r2SCAN-D4//ωB97X-D3(BJ) gives the gas-phase ion-pair formation e⁻ + SeMe(OtBu) → SeMe⁻ + OtBu⁺ (rearranged) + e⁻ (remark: not checked against measurements) a 0 K thermochemical threshold energy of 6.41 eV.

r2SCAN + T-matrix and Boltzmann transport predicts that a Sr(In) center in indium gallium zinc oxide (#160) (ordered model, charge -1, no free-carrier scattering, 1e20 defects/cm³, averaged over directions) (remark: this method missed its lab check on dopants that give free carriers; the defect's scattering is probably a little low; the real, disordered material conducts heat much less well) has a κph at T = 200 K of 37.9 W/mK, a κph at T = 400 K of 16.0 W/mK and a κph at T = 600 K of 10.1 W/mK.

LAK on r2SCAN geometries gives an In atom (bonded to 4 O and 1 H; to 5 O without the defect; 1.88 Å from the defect) at interstitial H (charge -1; as H on metal; nearest metals Ga at 1.8 Å, In at 1.9 Å, Zn at 3.0 Å, In at 3.4 Å and In at 3.4 Å) in amorphous indium gallium zinc oxide with an atomic ratio of In:Ga:Zn = 3:1:1 (remark: such values missed their lab check, which had only other elements; a learned potential made the glass; usually not the lowest form at this charge; the sign means little, as η is near 1) a QCC C_Q for In-115 of -209 MHz.

transition-state theory on PBEsol predicts that a single Au adatom on Rh(110) (remark: the same calculation in r2SCAN+rVV10 missed its lab check on barriers; the prefactor is assumed, and may be tenfold off) has a rate constant kex(25 °C) per path for exchange with a surface atom of 1.1e-06 s⁻¹, a rate constant kex(100 °C) per path for exchange with a surface atom of 0.0049 s⁻¹, a rate constant kex(250 °C) per path for exchange with a surface atom of 73 s⁻¹ and a rate constant kex(400 °C) per path for exchange with a surface atom of 15000 s⁻¹.

RPBE//rev-vdW-DF2 gives the decomposition of NH3* to NH2* + H* on the (321) surface of molybdenum precovered with ethylbenzene at 1.2 molecules per square nanometer (1.67 nm² cell, PhEt: ethylbenzene) (remark: any barrier to entering the layer is left out) an apparent activation energy relative to the gas-phase reactant of 0.21 eV.

HSE06 hybrid DFT gives Ru on Hf's site in a stack of amorphous HfO2 between Ru(0001) electrodes (8.5 Å from the electrode's outer plane at interface 1, in the amorphous HfO2, at a site bonded to 7 O, 10.5×10¹³ per cm²) (remark: one site in one model; includes a false magnetism of the electrode) a defect charge state in electronic equilibrium with the electrode of -1 e, a Bader electron transfer from the defect to the electrode of -0.39, a closest-neighbor bond length of the Ru atom, to O of 1.990 Å and a Bader charge of the Ru atom of 1.55 e.

r2SCAN-D4//ωB97X-D3(BJ) gives the gas-phase dissociative electron attachment e⁻ + CoCp(chd) → Co(chd)⁻ + Cp (chd: 1,3-cyclohexadiene) (remark: not checked against measurements; the double hybrid and the other functionals disagree; a ground state's spin is unsure) a 0 K thermochemical threshold energy of 4.01 eV.

HSE06 on r2SCAN+rVV10 geometries predicts that ZrO2:Sr,Mo (3.12 and 3.12 cat%, respectively) in the monoclinic P21/c phase (stress-free, one quasi-random Zr30SrMoO64 cell) (remark: not checked against measurements) has an energy referenced to the polar Pca21 structure of -48.3 meV per formula unit.

r2SCAN with semicore states gives an O atom (bonded to 2 Ga and 2 Zn at 1.81 to 2.48 Å) in amorphous Ga-Zn oxide (Ga:Zn = 1:1) (defect-free, quenched sample 7) (remark: such values missed their lab check; a learned potential made the glass) an electric quadrupole coupling constant C_Q of the O-17 nucleus of 4.35 MHz.

r2SCAN+rVV10 gives the reaction In(CH3)2* → InCH3* + CH3(g) (desorption of a radical) at a surface As atom on otherwise clean InAs(110) surface (1.57 nm² cell) (remark: not checked against measurements; includes a rearrangement of the surface) a desorption energy (E_des) of 2.23 eV.

r2SCAN ΔSCF predicts that an In atom (with a share of the trapped electrons; neighbours O at 2.10, 2.17 and 2.24 Å; nearest metal In at 2.78 Å; 3.39 Å from the defect) at an O vacancy holding one H (charge -1; as H on metal; the missing O was bonded to 3 In; nearest metals In at 1.9 Å, In at 2.0 Å, In at 3.4 Å, In at 3.5 Å and Zn at 3.5 Å) in amorphous In-Zn oxide (In:Zn = 5:1) (remark: not checked against measurements; a learned potential made the glass; it may ionize in a larger cell; metals trap two of the electrons, and in HSE06 such forms are almost never as stable as charge +1; without the cell's charged background, about 0.2 eV higher per unit of positive charge) has an indium 3d core-level binding energy minus its mean value in the film without defects of -0.25 eV.

PBEsol on HSE06 geometries gives Hf on Al's site next to interstitial H in wurtzite AlN (P63mc) (charge -1, spin 1/2, about C1 symmetry, nucleus: Al with 4 N at 1.87 to 1.90 Å, 5.38 Å from the atom with the most spin) (remark: the isotropic part lacks core polarization) an a_iso(²⁷Al) of 39.8 MHz and a ²⁷Al anisotropic hyperfine constant b (A∥ = a + 2b) of 1.02 MHz.

r2SCAN meta-GGA predicts that a Ga atom (bonded to 5 O; 2.88 Å from the defect) at interstitial H (charge -1; as H on metal; nearest metals Ga at 1.7 Å, In at 2.3 Å, Ga at 2.9 Å, Ga at 3.2 Å and In at 3.3 Å) in amorphous In-Ga oxide (In:Ga = 3:1) (remark: such values missed their lab check; a learned potential made the glass; usually not the lowest form at this charge; the sign means little, as η is near 1) has a ⁷¹Ga NMR quadrupolar coupling parameter C_Q of -11.8 MHz and an asymmetry ηQ of the quadrupole coupling tensor of 0.94.

LAK on r2SCAN geometries gives Ti-doped 3C-SiC (F-43m) with 6.25% of the C sites substituted (3.0×10²¹ cm⁻³) (periodic array of neutral dopants, at the undoped r2SCAN lattice, site symmetry 3m, no spin-orbit coupling) (remark: not checked against measurements; the valence band edge is ill-defined) a centroid of the Ti d resonance in the conduction band with respect to the VBM of 3.92 eV, a lowest energy of the titanium d level in the conduction band, referenced to the top of the valence band of 2.64 eV, a top of the Ti d states in the conduction band, measured from the valence band maximum of 6.65 eV, a fractional occupation of the Ti d level in the conduction band of 0.0 % and a fraction of the conduction-band Ti d level localized on Ti of 42 %.

r2SCAN ΔSCF on r2SCAN+rVV10 geometries predicts that a C atom (bonded to 3 H and C; C-C 1.53 Å; one of 2 alike) of intact adsorbed GaEt3 on OH-terminated m-ZrO2(-111) (4.5 bridging OH nm⁻²) (coverage 0.75 per nm²) (remark: not checked against measurements; a bond of the surface opens) has a ΔEB(C 1s) relative to C bound to 3 H and C in the free Ga(C2H5)3 molecule of -1.28 eV, an initial-state part of the C 1s shift (relative to C bonded to 3 H and C in gaseous GaEt3) of -0.24 eV and a ΔEFS(C 1s) relative to C bonded to 3 H and C in gaseous GaEt3 of -1.04 eV.

HSE06 ΔSCF on r2SCAN geometries predicts that a metal with a share of the trapped electrons at an O vacancy (charge 0) in amorphous In-Ga-Zn oxide (In:Ga:Zn = 1:1:4) (remark: not checked against measurements; a learned potential made the glass; some sites may ionize in a larger cell) has an In 3d ⟨ΔEb⟩ over 8 In sites (zero at the mean In binding energy of the film without defects) of -0.46 eV, a lowest shift in In 3d core-electron binding energy (ΔCEBE) among 8 indium sites, measured from the indium mean in the defect-free film of -0.99 eV, an In 3d chemical shift with respect to the average In 3d binding energy in the defect-free film, highest of 8 sites where that atom is indium of 0.21 eV and a 1σ spread of the In 3d core-level binding-energy shift over 8 sites where that atom is In of 0.34 eV.

r2SCAN meta-GGA predicts that vanadium hopping between interstitial positions in zirconium diboride (#191) has a Bader charge on V at the saddle point of 0.37 e, a magnetic moment of V at the transition state of 0.36 μ_B, a relaxation volume at the saddle point of 21.4 Å³, a shortest V–B separation in the transition-state geometry of 1.86 Å and a shortest V–Zr separation in the transition-state geometry of 1.96 Å.

binary-encounter-Bethe (BEB) theory on Hartree-Fock orbitals with an ωB97M-V threshold gives gaseous Ga(CH2SiMe3)Cl2 (name: dichloro(trimethylsilylmethyl)gallium) (remark: this method missed its lab check) a maximum total electron ionization cross section σ_max of 22.6 Å².

PBEsol + non-self-consistent spin-orbit coupling on rescaled r2SCAN geometries predicts that a free-standing 0.21 nm thick (110) film of AuAl2 (Fm-3m) (1 atomic layer) has a N(EF) of 0.869 states/(eV atom).

r2SCAN meta-GGA gives Cl-doped amorphous Ga-Zn-O (one Cl_O, Ga:Zn = 2:1) (remark: a learned potential made the glass; not checked against measurements; a lower hop is often missed; one hop doesn't show how mobile it is) a σ over sites of the minimum single-hop migration barrier, Cl at q = +1 of 0.84 eV.

HSE06 on r2SCAN geometries predicts that an O atom (bonded to 4 In; to 3 In and 1 Ga without the defect; 1.98 Å from the defect) at an O vacancy holding one H (charge +1; as H on metal; the missing O was bonded to 4 In; nearest metals In at 2.0 Å, In at 2.3 Å, In at 2.4 Å, In at 2.5 Å and In at 3.3 Å) in a-In-Ga-O (cation ratio In:Ga = 2:1) (remark: such values missed their lab check; a learned potential made the glass; includes a lasting rearrangement of the glass) has an electric quadrupole coupling constant C_Q of the O-17 nucleus of 3.26 MHz.

DD-r2SCAN gives a Cl(P) center in zinc-blende gallium phosphide (#216) (net spin 0 μB at charge +2 and 1 μB at charge +1) (remark: one charge is never the lowest (negative U); such values missed their lab check) a vertical emission energy for recombination of a conduction band electron with the defect in charge state +2 of 0.64 eV, an optical ionization energy (vertical) for electron detrapping from charge +1 of 0.75 eV, a vertical emission energy for radiative hole capture at charge state +1 of 1.60 eV and an E_opt (vertical), hole photoionization to the valence band from charge +2 of 1.72 eV.

PW6B95-D3(BJ)//ωB97X-D3(BJ) predicts that the gas-phase formation of InH3 and AlH2Cl from InH2Cl and AlH3 via ligand exchange (remark: not checked against measurements) has an enthalpy of reaction at 298 K of -36.5 kJ mol⁻¹.

r2SCAN meta-GGA gives ZnSe:Br (F-43m, [Br] = 1.4×10²¹ cm⁻³, 6.25% of the Se sublattice) (periodic array of neutral dopants, at the undoped r2SCAN lattice, no spin-orbit coupling) (remark: not checked against measurements; the sampled k-points may miss some valleys) a Fermi level position above the CBM of 1.346 eV.

optB88-vdW//rev-vdW-DF2 gives the reaction C6H6* → cyclo[CCHCHCHCHCH]* + H* on Ru/Si-terminated CsCl-type RuSi(110) precovered with 14.4 Si per nm² (0.97 nm² cell) (remark: the same calculation in rev-vdW-DF2 missed its lab check on clean surfaces' barriers; it binds differently on the clean surface) a transition-state destabilization relative to the clean surface, both energies referenced to the gas (positive = less stable) of 0.34 eV.

DFT (PBEsol) gives the band of the C-H stretch of CH bonded to two C and Ru (the lower in wavenumber of 2 such; one mode per cell) at the reacting site after the step Ru(EtCp)2 → C14H17Ru* + H* (Ru(EtCp)2 dissociates at a C-H bond of an ethyl's CH3) on bare Ir(111) (1.0 nm² cell) (remark: such values missed their lab check in r2SCAN+rVV10; the product may have lower forms) a harmonic frequency of 3057 1/cm.

HSE06 on r2SCAN+rVV10 geometries predicts that layered hexagonal (held flat) GaN with Zn on 8.33% of the cation sites and Ti on 8.33% of the cation sites (clamped to the wurtzite phase's (0001) plane at +2% biaxial strain, one quasi-random Ga40Zn4Ti4N48 cell) (remark: this method missed its lab check) has a theoretical energy gap (counting any defect levels) of 2.81 eV.

RPBE//r2SCAN+rVV10 gives the ligand transfer F* + HCl → Cl* + HF, which hands Cl to a top Hf atom (originally bonded to 6 F) on (-111)-oriented HfF4 surface (1.78 nm² cell) (remark: not checked against measurements) an adsorption energy before reaction (negative if bound) of 0.47 eV, an energy change of reaction, separated reactants to products after desorption of 0.30 eV, a reaction energy from the separated reactants to the adsorbed products, before desorption of 0.38 eV and an energy change on desorption of the gaseous product of -0.08 eV.

r2SCAN+rVV10 gives the removal of one surface atom as Ag(g) on initially unpassivated silver (100) surface with oxygen adsorbed to an areal density of 18.1 atoms/nm² (1.33 nm² cell) (remark: not checked against measurements; a rebuilt layer, which a real surface needn't reach; an upper bound; the slab may be too thin) a lowest-energy removal cost among the sites examined, any ligands taken off the surface of 3.55 eV.

ωB97X-D3(BJ) gives the reactant complex of the gas-phase abstraction Al(CH3)3 + Br → Al(CH2)(CH3)2 + HBr (doublet) a r(C–H) of the scissile bond of 1.09 Å, a MBO of the C–H bond that breaks in the reaction of 0.95, a d(Br–H) for the bond formed by the reaction of 3.42 Å and a Mayer bond index of the Br-H bond that the reaction creates of 0.00.

DFT (PBEsol) gives Y/Mo co-doped tetragonal HfO2 (P42/nmc) with 6.25% Y and 3.12% Mo on the cation sites (stress-free, one quasi-random Hf29Y2MoO64 cell) (remark: the same calculation in r2SCAN+rVV10 missed its lab check; the tetragonal cell has distorted in this method) an energy referenced to the polar Pca21 structure of 33.3 meV per formula unit.

r2SCAN meta-GGA gives bulk ZnTe (F-43m) in which 1.56% of the zinc sites are occupied by sodium (impurity density 2.8×10²⁰ cm⁻³) (periodic array of neutral dopants, at the undoped r2SCAN+rVV10 lattice, no spin-orbit coupling) (remark: not checked against measurements) a Fermi level position below the valence band maximum of 0.093 eV and a conduction band edge energy measured from the Fermi level of 1.938 eV.